formula; space group; case; theory; remark; result
β-Si3N4; -; vacancy–hydrogen complex (v_N–H_i), charge -3, Cs symmetry, local vibrational mode: the 2nd highest of 2, a bend or wag of H across its bond to Si, in a phonon gap; r2SCAN meta-GGA; -; "fraction of the mode's kinetic energy localized on the defect's H atom 0.47; kinetic energy distribution (KED) fraction for one nitrogen atom in the vicinity of the defect 0.12; vibration angle of the defect's H atom with respect to the c-axis 3 °"
a-InGaZnO4 (cooling rate 3 K/ps); -; "Ga atom (with a share of the trapped electrons; neighbours O at 1.86, 1.91 and 1.93 Å; nearest metal In at 2.80 Å; 1.83 Å from the defect) at an O vacancy holding one H (charge -1; as H on metal; the missing O was bonded to 1 In, 1 Ga and 1 Zn; nearest metals In at 1.7 Å, Ga at 1.8 Å, Zn at 2.1 Å, Zn at 2.8 Å and Ga at 3.1 Å)"; LAK ΔSCF on r²SCAN geometries; "not checked against measurements; a learned potential made the glass; metals trap two of the electrons, and in HSE06 such forms are almost never as stable as charge +1; without the cell's charged background, about 0.2 eV higher per unit of positive charge"; ΔEB(Ga 2p) with respect to the pristine-film Ga average -0.37 eV
Mn(CO)3⁻ + Br dissociation channel of electron attachment to an isolated MnBr(CO)3 molecule; -; -; PBE0-D3(BJ)//ωB97X-D3(BJ); "not checked against measurements; the double hybrid and the other functionals disagree; a ground state's spin is unsure"; thermochemical threshold Eth(0 K) 2.01 eV
amorphous In-Zn-O with In:Zn = 1:5; -; "O atom (bonded to 1 In and 3 Zn; 3.42 Å from the defect) at interstitial H (charge +1; as a hydroxyl; nearest metals Zn at 2.4 Å, Zn at 2.4 Å, Zn at 2.6 Å, Zn at 2.7 Å and Zn at 2.7 Å)"; r2SCAN meta-GGA; "such values missed their lab check; a learned potential made the glass"; "C_Q (e²qQ/h) of ¹⁷O -1.54 MHz; EFG asymmetry parameter η 0.88"
the gas-phase reaction SiMe3(OEt) → SiMe2(OEt) + Me; -; -; r²SCAN-D4//PBE0-D3(BJ); -; BDE_298 359.8 kJ mol⁻¹
amorphous In-Ga-Zn oxide (In:Ga:Zn = 1:1:2); -; "O atom (bonded to 2 In and 2 Zn; 2.65 Å from the defect) at an O vacancy holding two H (charge +2; as one H on metal and a hydroxyl; the missing O was bonded to 1 In and 3 Zn; nearest metals Zn at 2.0 Å, Zn at 2.0 Å, In at 2.1 Å, Zn at 2.4 Å and Zn at 3.6 Å)"; LAK on r²SCAN geometries; "such values missed their lab check; a learned potential made the glass"; C_Q (e²qQ/h) of ¹⁷O 2.43 MHz
Sb-doped In2O3 (Ia-3, 6.25% of In sites substituted, 1.9×10²¹ cm⁻³); -; periodic array of neutral dopants, site beside 6 O, at the undoped r2SCAN lattice; r2SCAN meta-GGA; not checked against measurements; "mean linear eigenstrain of the cell 0.400 %; fractional lattice constant change divided by dopant number density 2.09 Å^3; calculated lattice-strain component of ΔEg upon doping -0.068 eV"
gas-phase reaction Al(hfac)3 → Al(hfac)2 + hfac; -; hfac: hexafluoroacetylacetonato; a collision-limit estimate on PBE0-D3(BJ); not checked against measurements; "log10 of the upper limit to the high-pressure-limit rate constant (s⁻¹) at 200 °C -22.8; log10 of the upper limit to the high-pressure-limit rate constant (s⁻¹) at 300 °C -15.0; log10 of the upper limit to the high-pressure-limit rate constant (s⁻¹) at 400 °C -9.5"
clean, 2×1-reconstructed (001) face of silicon; -; band of the Ge-H stretch of GeH bonded to B, Ge and two Si (one mode per cell) at the reacting site after the step BH3(g) → BH2* + H* (at the two atoms of one dimer (bare Ge and bare Ge)), cell covering 2.4 square nanometres; DFT (PBEsol); "not checked against measurements; the product may have lower forms"; infrared intensity per cell for polarization perpendicular to the surface 8.8 km/mol
PdAl2; Fm-3m; -; DFT (PBEsol); -; a 5.887 angstrom
Al0.67Sc0.33N in the NaCl (B1) structure containing 16.7% gadolinium on the metal sites; -; fully relaxed Al24Sc16Gd8N48 supercell, one special quasi-random structure; HSE06 on r²SCAN+rVV10 geometries; "not checked against measurements; 4f levels left out"; "E_VBM − E_VBM(wurtzite), aligned at the anions 0.93 eV; conduction band minimum relative to that of the wurtzite phase, anion-aligned -1.16 eV"
unsupported single-layer h-BN containing one N monovacancy (V_N) with a single S atom on it; -; the relaxed defect's two sides differ, and one is called the upper; RPBE-D3(0) on r²SCAN+rVV10 geometries; barely checked against measurements; "atomic binding energy at the strongest binding site (free-atom reference, exothermic positive) 5.57 eV; energy relative to an adatom on the pristine sheet (at its deepest site) -4.85 eV"
intermediate of the gas-phase oxidative addition Rh(C2H4)Cp + SiH2Cl2 → Rh(SiH2Cl)(C2H4)CpCl; -; S = 0, old bonds retained and new bonds formed, not on the reaction path; ωB97X-D3(BJ); -; "ΔS(298 K, 1 bar) relative to separated reactants -171.6 J/(mol K); q_Hirshfeld (first reactant fragment) 0.06 e"
solid Ru(cod)(C7H5F3) (C7H5F3 has SMILES FC(F)(F)c1ccccc1); -; crystallizing as discrete molecules in P212121, with Z = 4 for the primitive cell; rev-vdW-DF2; "this method missed its lab check on differences between like compounds; this functional's sublimation energies depend on the pseudopotentials"; "energy of sublimation in the static-lattice approximation 110.1 kJ mol⁻¹; ΔH_sub(298 K) estimated as ΔE_static − 2RT 105.2 kJ mol⁻¹; rigid-molecule static sublimation energy (in-crystal molecular geometry) 112.2 kJ mol⁻¹; energy change upon gas-phase geometry optimization of a molecule extracted from the crystal -2.1 kJ mol⁻¹"
gaseous ZrBr3; -; name: zirconium tribromide; PBE0-D3(BJ)//ωB97X-D3(BJ); -; vertical IP 7.83 eV
CrB-type YGe; #63; r2SCAN cell and atomic positions, with b > a > c; r²SCAN+SOC; -; ballistic-limit conductance per cross-sectional area, current crossing the (111) plane 0.494 ×10¹⁵ S/m²
atomic I adlayer on Al-terminated Al3Ti(110); -; 1.4 nm² of surface per periodic cell; RPBE//rev-vdW-DF2; "not checked against measurements; the surface itself rearranges"; adsorbate formation energy averaged over the layer, 8.6 nm⁻², with the chemical potential set by I2(g) -0.66 eV
CuAu-I ordered GaInAs2; -; diffusion of interstitial sodium, an ordered alloy, path: the lowest for long-range travel within one plane, charge +1; DFT (PBEsol); not checked against measurements; diffusion barrier 0.74 eV
bcc Nb; -; diffusion of interstitial carbon, path: the lowest for long-range travel; r2SCAN meta-GGA; "an unconfirmed saddle; the same calculation in PBEsol missed its lab check"; "lowest principal component of the activation elastic dipole tensor, transition state minus the orientation average of the ground state (positive if the crystal expands) -4.6 eV; ΔP2 (ΔP1 ≤ ΔP2 ≤ ΔP3), principal values of the saddle-point elastic dipole minus the orientation-averaged ground-state dipole, positive = expansive 3.7 eV; largest principal value of the saddle-point elastic dipole tensor relative to the orientationally averaged ground-state dipole tensor (positive for lattice expansion) 3.7 eV"
Al-doped antipolar orthorhombic Pbca HfO2 with 6.25% Al on the cation sites and 1.56% charge-compensating O vacancies on the O sites; -; in-plane lattice fixed to the polar phase's (111) plane at +1% biaxial strain, most stable orientation of this phase, one Hf30Al2O63 special quasirandom structure; HSE06 on r²SCAN+rVV10 geometries; not checked against measurements; energy referenced to the polar Pca21 film 10.2 meV per formula unit
the gas-phase dissociative electron attachment e⁻ + AlH(CF3) → AlH⁻ + CF3; -; -; B2GP-PLYP-D3(BJ)//ωB97X-D3(BJ); not checked against measurements; thermochemical threshold Eth(0 K) 1.76 eV
ScSi; #63; silicon interstitial; r²SCAN + transition-state theory with r²SCAN vibrations; this method missed its lab check on diffusion in compounds; lg D of the migrating defect in the [100] direction (a axis), D in cm² s⁻¹, 300 °C -14.3
gaseous P(O)H2; -; name: dihydridooxophosphorus; CCSD(T)//ωB97X-D3(BJ); not checked against measurements; "vertical IP 9.63 eV; IP_ad 8.85 eV; electron affinity at the fixed neutral geometry 1.39 eV; adiabatic electron affinity EA_ad 1.86 eV; vertical detachment energy of the anion 2.18 eV"
gaseous MoCp(CO)2; -; name: dicarbonyl(cyclopentadienyl)molybdenum; binary-encounter-Bethe (BEB) theory on Hartree-Fock orbitals with an ωB97M-V threshold; "not checked against measurements; its ionization threshold is unsure; Hartree-Fock's electronic state may differ from DFT's"; "total electron ionization cross section at 50 eV 19.6 Å²; total electron ionization cross section at 70 eV 21.0 Å²; total electron ionization cross section at 100 eV 20.7 Å²; total electron ionization cross section at 200 eV 16.8 Å²; total electron ionization cross section at 500 eV 10.1 Å²; total electron ionization cross section at 1000 eV 6.18 Å²"
decomposition of surface-bound HCOOH to surface-bound HCOO and hydrogen adatom on Rh(111); -; -; harmonic transition-state theory on RPBE//rev-vdW-DF2; -; "log10 kf(200 °C) in s⁻¹ 9.9; log10 kf(300 °C) in s⁻¹ 10.4; log10 kf(400 °C) in s⁻¹ 10.9; log10 of the reverse rate constant in s⁻¹ at 300 °C, per site at unit coverages 6.7; log₁₀ of the surface reaction probability per collision from the gas phase at 300 °C -5.5"
wurtzite AlN; P63mc; As on Al's site, charge -1, spin 1/2, about Cs symmetry, nucleus: N with 4 Al at 1.88 to 1.90 Å, 3.33 Å from the atom with the most spin, mean of 2 alike; r²SCAN on HSE06 geometries; this charge is never the stable one; "¹⁴N quadrupole coupling constant e²qQ/h 0.13 MHz; spin density integrated over the atom's Voronoi cell 0.024 electrons"
the 180° domain wall on (100) in polar orthorhombic (Pca21) ZrO2; -; with the tetragonal pattern kept and the polar layers in register, at -3% biaxial strain across the polar axis; HSE06 on r²SCAN+rVV10 geometries; not checked against measurements; "calculated band-gap energy (of a single domain, on the supercell's k-mesh) 5.4 eV; calculated band-gap energy (with the walls, on the supercell's k-mesh) 5.4 eV; VBM energy measured from the VBM of a single domain 0.04 eV; CBM shift with respect to the single domain 0.05 eV"
InP (F-43m) with Se replacing 1.56% of the P atoms (3.1×10²⁰ cm⁻³); -; non-SOC calculation, ordered array of charge-neutral dopants, undoped r2SCAN+rVV10 cell parameters; TASK on r²SCAN geometries; not checked against measurements; no. of mobile electrons per dopant atom 1
amorphous TiO2 film surface with an areal OH density of 4.1/nm²; -; reaction O-H* + HfI4 → O-HfI3* + HI, A = 1.46 nm², P = 10 Pa; transition-state theory on HSE06-D3(BJ)//r²SCAN+rVV10; "not checked against measurements; one patch of a glass that a learned potential made"; "kB T² d ln k_des/dT for the gaseous product at 250 °C 0.55 eV; log10[k_des(product) (s⁻¹)] at 250 °C 9.9"
TaBr2(a) → TaBr(a) + Br(a) on the Si-terminated (10-12) face of TaSi2; -; -; harmonic transition-state theory on r²SCAN+rVV10//rev-vdW-DF2; the same calculation in rev-vdW-DF2 missed its lab check on barriers; "log10 kf(200 °C) in s⁻¹ 9.2; log10 kf(300 °C) in s⁻¹ 9.8; log10 kf(400 °C) in s⁻¹ 10.2; log10 of the reverse rate constant in s⁻¹ at 300 °C, per site at unit coverages 8.2"
layer-ordered lanthanum-substituted ZrO2 in the polar oIII phase (Pca2_1, 12.5 cat.% dopant filling consecutive cation planes in turn normal to a, compensated by V_O on 3.12% of the O sublattice); -; zero external stress, Zr28La4O62 periodic cell, one domain, index 1 for the long axis and 3 for the polar axis, pointing along P relative to fluorite; DFT (PBEsol); "not checked against measurements; a more distorted form of the stress-free polar phase is lower"; "elastic modulus C11 262 GPa; elastic modulus C22 305 GPa; elastic modulus C33 341 GPa; elastic modulus C23 117 GPa; elastic modulus C13 100 GPa; elastic modulus C12 110 GPa"
rhombohedral Bi2Te3; #166; boron at an interstitial site; r²SCAN+rVV10; -; "QTAIM charge of the B atom with the defect in the +3 charge state 0.07 e; QTAIM charge of the B atom with the defect in the +1 charge state -0.09 e"